| Crystal | Space group | Case | Theory | Result |
|---|---|---|---|---|
| Cu1 O2 Zn1 | C2/m, No. 12 | element: Cu | PBEsol+U+V (U and V by linear response) | largest atomic magnetic moment from PBEsol+U+V 0.67 μB |
| Cs4CI3 | Cmmm | - | r²SCAN | net magnetic moment μ 0.00 μB/atom |